{"compound": "GaAl3Ge4As4O24", "space_group": "#25", "method": "DFT-r2SCAN", "clamped-ion permittivity ε∞ computed with the r2SCAN functional": 3.88}
{"compound": "B3ON2F", "space_group": "#14", "method": "DFT-r2SCAN", "clamped-ion permittivity ε∞ computed with the r2SCAN functional": 2.89}
{"compound": "luzonite-type In3GaAs4", "space_group": "P-43m", "method": "DFT-r2SCAN", "clamped-ion permittivity ε∞ computed with the r2SCAN functional": 13.08}
{"compound": "K3TlNbO3F3", "space_group": "Aem2", "method": "DFT-r2SCAN", "clamped-ion permittivity ε∞ computed with the r2SCAN functional": 3.26}
{"compound": "BaAl2O4", "space_group": "P6322", "method": "DFT-r2SCAN", "clamped-ion permittivity ε∞ computed with the r2SCAN functional": 2.86}
{"compound": "BeGaAl2GeN5", "space_group": "C2221", "method": "DFT-r2SCAN", "clamped-ion permittivity ε∞ computed with the r2SCAN functional": 4.73}
{"compound": "CaCdAlSiAs", "space_group": "P3m1", "method": "DFT-r2SCAN", "clamped-ion permittivity ε∞ computed with the r2SCAN functional": 13.01}
{"compound": "CaC2-III", "space_group": "#12", "method": "DFT-r2SCAN", "clamped-ion permittivity ε∞ computed with the r2SCAN functional": 3.67}
{"compound": "In7GaS8", "space_group": "Pm", "method": "DFT-r2SCAN", "clamped-ion permittivity ε∞ computed with the r2SCAN functional": 8.30}
{"compound": "Ba8O(O2)7", "space_group": "#107", "method": "DFT-r2SCAN", "clamped-ion permittivity ε∞ computed with the r2SCAN functional": 3.42}
{"compound": "Ga2SbP", "space_group": "#122", "method": "DFT-r2SCAN", "clamped-ion permittivity ε∞ computed with the r2SCAN functional": 12.23}
{"compound": "Zn3Al5Re4O11N5", "space_group": "R3m", "method": "DFT-r2SCAN", "clamped-ion permittivity ε∞ computed with the r2SCAN functional": 5.12}